First-principles data

When aluminum and tungsten co-doped tetragonal-phase HfO2 (P42/nmc), at 12.5% and 6.25% of cation sites, respectively (zero stress, one Hf26Al4W2O64 special quasirandom structure (SQS)) is calculated with GGA-PBEsol (remark: the same calculation in r2SCAN+rVV10 missed its lab check; the tetragonal cell is distorted, and is tetragonal only on average), the mean static dielectric constant at fixed strain is 32.1, the smallest principal value of ε_r^S (static) is 19.1, the intermediate principal value of the clamped static dielectric tensor is 30.6 and the maximum principal value of the clamped static dielectric tensor (constant strain) is 46.5. When m-phase HfO2 (P21/c), Ca dopant at 3.12% of cation sites, O vacancies at 1.56% (charge-compensating) and 1.56% (uncompensated) of O sites (zero stress, one Hf31CaO62 special quasirandom structure (SQS)) is calculated with GGA-PBEsol (remark: not checked against measurements), the mean static dielectric constant at fixed strain is 18.2, the orientationally averaged ε_∞ is 5.08, the smallest principal value of ε_r^S (static) is 15.2, the intermediate principal value of the clamped static dielectric tensor is 19.0 and the maximum principal value of the clamped static dielectric tensor (constant strain) is 20.5. We ran GGA-PBEsol on Ruddlesden-Popper Sr4Zr3O10 ((001) film at +2% biaxial strain, space group P21/c, the ideal Ruddlesden-Popper cell's axes a ≤ b, single domain at 0 K and fixed strain) (remark: not checked against measurements; the Ruddlesden-Popper cell can't hold tilts that may lower it) and found that its average static dielectric constant is 41.3, its zero-frequency dielectric constant for E ⊥ film plane is 20.5, its static relative permittivity along the a axis is 51.7, its static dielectric tensor component ε_bb is 51.7 and its static ε_r along c is 20.5. We ran GGA-PBEsol on perovskite-type CaTiO3 co-doped on the Ca sublattice with 1 La and 1 Na per 8 formula units (minimum-energy configuration among those sampled, fully optimized, Pm symmetry, a ≤ b ≤ c in pseudocubic notation, monodomain, clamped-cell response at 0 K) (remark: the same calculation in r2SCAN+rVV10 missed its lab check; the perovskite cell's tilts and polarity may come from its cation order; the cell is polar, so this may be a frozen ferroelectric's response; r2SCAN+rVV10 overestimates undoped CaTiO3's permittivity) and found that its average static dielectric constant is 201, its static relative permittivity along the a axis is 355, its static dielectric tensor component ε_bb is 172 and its static ε_r along c is 76.4. When P42/nmc-phase ZrO2 whose cation sites are 18.8% Tb and whose O sites are 4.69% vacant, the vacancies compensating the dopant (zero stress, one Zr26Tb6O61 special quasirandom structure (SQS)) is calculated with r²SCAN (remark: the same calculation in r2SCAN+rVV10 missed its lab check; the tetragonal cell is distorted, and is tetragonal only on average; nearer to cubic than to tetragonal), the mean static dielectric constant at fixed strain is 34.5, the smallest principal value of ε_r^S (static) is 30.6, the intermediate principal value of the clamped static dielectric tensor is 35.8 and the maximum principal value of the clamped static dielectric tensor (constant strain) is 37.0. When perovskite BaTiO3:K,Ta with 4 K_Ba and 4 Ta_Ti per 8 formula units (one quasirandom cell, stress-free, Cc space group, pseudocubic axes ordered a ≤ b ≤ c, monodomain, 0 K, strain fixed) is calculated with r2SCAN+rVV10 with PBEsol's Born charges and ε∞ (remark: this method missed its lab check; the cell is polar, so this may be a frozen ferroelectric's response), the average static dielectric constant is 79.7, the static relative permittivity along the a axis is 104, the static dielectric tensor component ε_bb is 67.3 and the static ε_r along c is 67.3. We ran GGA-PBEsol on a (001) TiO2/SiO2 SL (anatase) (alternating 2 and 1 cation layers, stress-free, SG C2/c, undistorted anatase axes (a ≤ b), single-domain, T = 0 K, clamped lattice) (remark: the same calculation in r2SCAN+rVV10 missed its lab check) and found that its average static dielectric constant is 17.3, its static k value (out of plane) is 13.2, its static relative permittivity along the a axis is 19.3, its static dielectric tensor component ε_bb is 19.3 and its static ε_r along c is 13.3. We ran HSE on aluminum and molybdenum co-doped tetragonal-phase Hf0.5Zr0.5O2 (P42/nmc), at 12.5% and 6.25% of cation sites, respectively (zero stress, one Hf13Zr13Al4Mo2O64 special quasirandom structure (SQS)) (remark: the same calculation in r2SCAN+rVV10 missed its lab check; the tetragonal cell is distorted, and is tetragonal only on average) and found that its mean static dielectric constant at fixed strain is 28.6, its smallest principal value of ε_r^S (static) is 18.2, its intermediate principal value of the clamped static dielectric tensor is 30.2 and its maximum principal value of the clamped static dielectric tensor (constant strain) is 37.3. When Zn/Ta co-substituted rutile TiO2 (2 Zn and 4 Ta per 12 f.u., each replacing one Ti) (lowest arrangement found, stress-free, space group Cmmm, the ideal rutile cell's axes a ≤ b, single domain at 0 K and fixed strain) is calculated with GGA-PBEsol (remark: the same calculation in r2SCAN+rVV10 missed its lab check; undoped rutile TiO2 comes out much too soft), the average static dielectric constant is 162, the static relative permittivity along the a axis is 189, the static dielectric tensor component ε_bb is 189 and the static ε_r along c is 108. When tetragonal (P42/nmc) HfO2 with Ca on 6.25% of the cation sites and Ta on 12.5% of the cation sites (stress-free, one quasi-random Hf26Ta4Ca2O64 cell) is calculated with DFT-LDA (remark: the same calculation in r2SCAN+rVV10 missed its lab check; the tetragonal cell is distorted, and is tetragonal only on average), the mean static dielectric constant at fixed strain is 35.5, the smallest principal value of ε_r^S (static) is 20.6, the intermediate principal value of the clamped static dielectric tensor is 37.0 and the maximum principal value of the clamped static dielectric tensor (constant strain) is 49.0. When ZrO2:Ge,Sn (6.25 and 6.25 cat%, respectively) in the monoclinic P21/c phase (zero stress, one Zr28Ge2Sn2O64 special quasirandom structure (SQS)) is calculated with DFT-LDA, the mean static dielectric constant at fixed strain is 19.6, the smallest principal value of ε_r^S (static) is 16.1, the intermediate principal value of the clamped static dielectric tensor is 19.5 and the maximum principal value of the clamped static dielectric tensor (constant strain) is 23.1. We ran r²SCAN on tetragonal (P42/nmc) HfO2 with Y on 12.5% of the cation sites and compensating vacancies on 3.12% of the O sites (clamped to the polar phase's (001) plane at -2% biaxial strain, in its own lowest orientation, one quasi-random Hf28Y4O62 cell) (remark: the same calculation in r2SCAN+rVV10 missed its lab check; the tetragonal cell is distorted, and is tetragonal only on average) and found that its mean static dielectric constant at fixed strain is 31.0, its out-of-plane static permittivity at constant strain, with the four-fold axis perpendicular to the film is 25.3, its smallest principal value of ε_r^S (static) is 24.9, its intermediate principal value of the clamped static dielectric tensor is 28.9 and its maximum principal value of the clamped static dielectric tensor (constant strain) is 39.3. We ran r2SCAN+rVV10 on Na-substituted m-phase ZrO2 (P21/c) with a Na cation fraction of 6.25% and a compensating O-vacancy fraction of 4.69% (zero stress, one Zr30Na2O61 special quasirandom structure (SQS)) and found that its mean static dielectric constant at fixed strain is 18.8, its smallest principal value of ε_r^S (static) is 16.1, its intermediate principal value of the clamped static dielectric tensor is 19.6 and its maximum principal value of the clamped static dielectric tensor (constant strain) is 20.6. When polar o-Hf0.5Zr0.5O2 with 6.25% of the cations replaced by Tb and 1.56% of the O sites left vacant as compensation (zero stress, one Hf15Zr15Tb2O63 special quasirandom structure (SQS)) is calculated with r2SCAN+rVV10, the mean static dielectric constant at fixed strain is 23.0, the ε_11^S (static, a = long axis) is 20.0, the strain-clamped static dielectric constant ε_bb is 24.2 and the low-frequency dielectric constant along [001], the polar axis, at constant strain is 24.9. We ran r²SCAN on tetragonal (P42/nmc) HfO2 with La on 3.12% of the cation sites and V on 3.12% of the cation sites (stress-free, one quasi-random Hf30LaVO64 cell) (remark: the same calculation in r2SCAN+rVV10 missed its lab check; the tetragonal cell is distorted, and is tetragonal only on average; linear only in small fields) and found that its mean static dielectric constant at fixed strain is 34.2, its smallest principal value of ε_r^S (static) is 19.3, its intermediate principal value of the clamped static dielectric tensor is 36.2 and its maximum principal value of the clamped static dielectric tensor (constant strain) is 47.2. We ran GGA-PBEsol on polar orthorhombic (Pca21) ZrO2 with Pr on 12.5% of the cation sites and compensating vacancies on 3.12% of the O sites (stress-free, one quasi-random Zr28Pr4O62 cell) (remark: the polar phase is strongly distorted) and found that its mean static dielectric constant at fixed strain is 31.9, its ε_11^S (static, a = long axis) is 24.5, its strain-clamped static dielectric constant ε_bb is 32.8 and its low-frequency dielectric constant along [001], the polar axis, at constant strain is 38.4. We ran r²SCAN on polar o-Hf0.5Zr0.5O2 with 6.25% of the cations replaced by Pr and 1.56% of the O sites left vacant as compensation (zero stress, one Hf15Zr15Pr2O63 special quasirandom structure (SQS)) and found that its mean static dielectric constant at fixed strain is 24.4, its ε_11^S (static, a = long axis) is 21.2, its strain-clamped static dielectric constant ε_bb is 25.7 and its low-frequency dielectric constant along [001], the polar axis, at constant strain is 26.3. When HfO2:Y,P (3.12 and 3.12 cat%, respectively) in the monoclinic P21/c phase (zero stress, one Hf30YPO64 special quasirandom structure (SQS)) is calculated with GGA-PBEsol, the mean static dielectric constant at fixed strain is 17.9, the smallest principal value of ε_r^S (static) is 15.3, the intermediate principal value of the clamped static dielectric tensor is 18.2 and the maximum principal value of the clamped static dielectric tensor (constant strain) is 20.0. When vacancy-compensated La-doped Pca2₁ HfO2 (La on 12.5% of cation sites, vacancies on 3.12% of O sites) with the dopants filling adjacent cation planes normal to b in turn (fully relaxed Hf28La4O62 supercell) is calculated with GGA-PBEsol, the mean static dielectric constant at fixed strain is 24.7, the ε_11^S (static, a = long axis) is 22.2, the strain-clamped static dielectric constant ε_bb is 24.7 and the low-frequency dielectric constant along [001], the polar axis, at constant strain is 27.1. When a B1-MgO/B1-BeO (001) superlattice (2 and 1 cation planes in turn, stress-free, space group Cm, pseudocubic axes a ≤ b, single domain at 0 K and fixed strain) is calculated with r2SCAN+rVV10 with PBEsol's Born charges and ε∞ (remark: not checked against measurements; the rock-salt cell is probably only metastable; functionals give different forms of the rock-salt cell; functionals disagree over twofold along one direction; functionals disagree on how polar it is; r2SCAN+rVV10 misses the rise in permittivity seen in real (Be,Mg)O films), the average static dielectric constant is 8.38, the static k value (out of plane) is 8.84, the static relative permittivity along the a axis is 8.12, the static dielectric tensor component ε_bb is 8.12 and the static ε_r along c is 8.88. We ran GGA-PBEsol on TiO2 (anatase, 16 f.u.) with Er on 1 of the Ti sites and F on 1 of the O sites (minimum-energy configuration found, unstressed, SG Pm, ideal anatase axes a ≤ b, single-domain, T = 0 K, clamped strain) (remark: the same calculation in r2SCAN+rVV10 missed its lab check; functionals disagree over twofold along one direction; functionals disagree on whether it's polar; the cell is polar, so this may be a frozen ferroelectric's response) and found that its average static dielectric constant is 51.4, its static relative permittivity along the a axis is 54.8, its static dielectric tensor component ε_bb is 71.7 and its static ε_r along c is 27.8. We ran DFT-LDA on rock-salt MgO with 2 Zr for Mg and 2 Mg vacancies in 16 formula units (lowest arrangement found, stress-free, space group C2/m, pseudocubic axes a ≤ b ≤ c, single domain at 0 K and fixed strain) (remark: the same calculation in r2SCAN+rVV10 missed its lab check; r2SCAN+rVV10 misses the rise in permittivity seen in real (Be,Mg)O films) and found that its average static dielectric constant is 12.7, its static relative permittivity along the a axis is 10.6, its static dielectric tensor component ε_bb is 13.7 and its static ε_r along c is 13.7. We ran DFT-LDA on Pca2₁ ZrO2 with 6.25% Y on cation sites and 3.12% H on anion sites (zero stress, one Zr30Y2O62H2 special quasirandom structure (SQS)) and found that its mean static dielectric constant at fixed strain is 24.3, its ε_11^S (static, a = long axis) is 20.7, its strain-clamped static dielectric constant ε_bb is 25.8 and its low-frequency dielectric constant along [001], the polar axis, at constant strain is 26.3. When monoclinic (P21/c) Hf0.5Zr0.5O2 with Al on 3.12% of the cation sites, Gd on 3.12% of the cation sites and compensating vacancies on 1.56% of the O sites (stress-free, one quasi-random Hf15Zr15AlGdO63 cell) is calculated with HSE, the mean static dielectric constant at fixed strain is 18.2, the smallest principal value of ε_r^S (static) is 15.7, the intermediate principal value of the clamped static dielectric tensor is 19.0 and the maximum principal value of the clamped static dielectric tensor (constant strain) is 19.8. We ran GGA-PBEsol on P42/nmc ZrO2 containing 6.25 cation% La, 6.25 cation% Sc and compensating vacancies on 3.12% of O sites (zero stress, one Zr28La2Sc2O62 special quasirandom structure (SQS)) (remark: the same calculation in r2SCAN+rVV10 missed its lab check; the tetragonal cell is distorted, and is tetragonal only on average; the cell is held, and may deform if free; functionals disagree widely; the atoms moved further after the cell was relaxed, which leaves some stress) and found that its mean static dielectric constant at fixed strain is 45.8, its smallest principal value of ε_r^S (static) is 28.2, its intermediate principal value of the clamped static dielectric tensor is 37.8 and its maximum principal value of the clamped static dielectric tensor (constant strain) is 71.5. We ran GGA-PBEsol on perovskite BaTiO3 with 1 Ba replaced by La and 1 O by N in a supercell of 8 formula units (most stable arrangement identified, unstressed, Cm (No. 8), pseudo-cubic frame a ≤ b ≤ c, mechanically clamped monodomain at 0 K) (remark: the same calculation in r2SCAN+rVV10 missed its lab check; the cell is polar, so this may be a frozen ferroelectric's response) and found that its average static dielectric constant is 99.7, its static relative permittivity along the a axis is 123, its static dielectric tensor component ε_bb is 123 and its static ε_r along c is 52.3. When gallium and vanadium co-doped tetragonal-phase HfO2 (P42/nmc), at 9.38% and 9.38% of cation sites, respectively (zero stress, one Hf26Ga3V3O64 special quasirandom structure (SQS)) is calculated with GGA-PBEsol (remark: the same calculation in r2SCAN+rVV10 missed its lab check; the tetragonal cell is distorted, and is tetragonal only on average), the mean static dielectric constant at fixed strain is 28.9, the smallest principal value of ε_r^S (static) is 18.6, the intermediate principal value of the clamped static dielectric tensor is 28.7 and the maximum principal value of the clamped static dielectric tensor (constant strain) is 39.3. When anatase TiO2:Y (2 Y replacing Ti, 1 O vacancy, 24-formula-unit cell) (minimum-energy configuration found, unstressed, SG Pm, ideal anatase axes a ≤ b, single-domain, T = 0 K, clamped strain) is calculated with GGA-PBEsol (remark: the same calculation in r2SCAN+rVV10 missed its lab check; functionals disagree over twofold along one direction; the cell is polar, so this may be a frozen ferroelectric's response), the average static dielectric constant is 48.2, the static relative permittivity along the a axis is 58.7, the static dielectric tensor component ε_bb is 58.8 and the static ε_r along c is 27.0. When monoclinic (P21/c) Hf0.5Zr0.5O2 with Mg on 6.25% of the cation sites and W on 6.25% of the cation sites (stress-free, one quasi-random Hf14Zr14Mg2W2O64 cell) is calculated with DFT-LDA, the mean static dielectric constant at fixed strain is 19.4, the smallest principal value of ε_r^S (static) is 15.8, the intermediate principal value of the clamped static dielectric tensor is 20.3 and the maximum principal value of the clamped static dielectric tensor (constant strain) is 22.0. When tetragonal (P42/nmc) HfO2 with Al on 3.12% of the cation sites, Y on 3.12% of the cation sites and compensating vacancies on 1.56% of the O sites (stress-free, one quasi-random Hf30AlYO63 cell) is calculated with GGA-PBEsol (remark: the same calculation in r2SCAN+rVV10 missed its lab check; the tetragonal cell is distorted, and is tetragonal only on average), the mean static dielectric constant at fixed strain is 31.5, the smallest principal value of ε_r^S (static) is 19.8, the intermediate principal value of the clamped static dielectric tensor is 36.1 and the maximum principal value of the clamped static dielectric tensor (constant strain) is 38.7. When perovskite BaZrO3 with 1 Zr replaced by Zn and 2 Ba by La in a supercell of 8 formula units (most stable configuration found, fully relaxed, P1 symmetry, pseudocubic a ≤ b ≤ c, clamped single-domain values at 0 K) is calculated with GGA-PBEsol (remark: the same calculation in r2SCAN+rVV10 missed its lab check; the cell is polar, so this may be a frozen ferroelectric's response), the average static dielectric constant is 44.4, the static relative permittivity along the a axis is 42.2, the static dielectric tensor component ε_bb is 46.4 and the static ε_r along c is 44.6. We ran GGA-PBEsol on o-Hf0.5Zr0.5O2 (Pca2_1) anion-doped with S on 1.56% of the anion sublattice (zero stress, one Hf16Zr16O63S special quasirandom structure (SQS)) and found that its mean static dielectric constant at fixed strain is 24.7, its ε_11^S (static, a = long axis) is 21.8, its strain-clamped static dielectric constant ε_bb is 27.3 and its low-frequency dielectric constant along [001], the polar axis, at constant strain is 24.9.